First-principles data

| Compound | Symmetry | Case | Functional | Remark | Result | experiment |
|---|---|---|---|---|---|---|
| sodium lithium silver carbide Na₂LiAg₃C₆ | R32 | uniaxially strained by +1.5% along [11-20] | r²SCAN | - | average transverse strain -0.539 % | - |
| CaMgAsCl | R-3m | - | r2SCAN+D4 | - | atomic volume 25 A^3/atom | - |
| LiFeO2 | P2/c | - | r2SCANh | - | maximum local spin moment 4.022 Bohr magnetons | LiFeO2 (tetragonal, I41/amd): ordered moment = 4.5 μB (for Fe, 77 K) |
| Ba₆SSe₃Te₂ | C2/m | - | AM05 | - | theoretical minimum vertical band gap 1.792 eV | - |
| aluminium antimonide | P6₃/mmc | - | r2SCAN+D3(BJ) | doubtful | average DOS within approximately ±0.2 eV of the Fermi level 0.305 states/eV per atom | - |
| zirconium copper phosphide Zr₆CuP₂ | P-62m | - | r²SCAN | - | lattice parameter a 7.314 Å; unit cell dimension c 3.676 Å; density ρ 6.560 g cm⁻³; average nearest-neighbour interatomic distance 2.735 Å | - |
| potassium mercury tin selenide K₂HgSnSe₄ | I-42m | pressurized to 4 GPa | HSE | - | theoretical band-gap energy 2.3 eV | K2HgSnSe4 (tetragonal) at ambient pressure: band gap = 2.01 eV |
| strontium calcium oxide SrCa₂O₃ | P-3m1 | pressurized to 2 GPa | GGA-PBEsol | - | theoretical band-gap energy 3.3 eV | - |
| intermetallic Ru₂PtCu₂Al₃ | Cmm2 | - | PET-MAD-S 1.6 (machine-learned potential) | without LO-TO splitting | highest-frequency Γ mode without LO–TO splitting 453 cm⁻¹ | - |
| MgZrNi2 | Amm2 | - | SevenNet-l3i5 (machine-learned potential) | - | ΔHf -0.3 eV/atom | - |
| strontium indium gallium selenide SrInGaSe₄ | I222 | - | r2SCAN+D4 | - | ΔHf -1.2 eV/atom | - |
| Li2O | Pnma | - | LC-ωPBE | - | theoretical minimum vertical band gap 13.23 eV | - |